First-principles data

| crystal | space group | system | method | result |
|---|---|---|---|---|
| Al3In3S4Se2 | P1 | - | GGA-PBEsol | calculated band gap 0.3 eV |
| Hg3S2Se4Zn3 | P3m1 | - | GGA-PBEsol | formation energy -0.4 eV per atom |
| FeCo4Cu3 | Pmmm | +1% biaxial strain in the (100) plane | GGA-PBEsol | volume 11 Å³ per atom |
| BaO12Sr3Zr4 | P-42m | -0.5% biaxial strain in the (001) plane | rigid-ion Morse (force field) | energy relative to the unstrained cell 0.727 meV/atom; mean in-plane stress, positive in tension -1.641 GPa |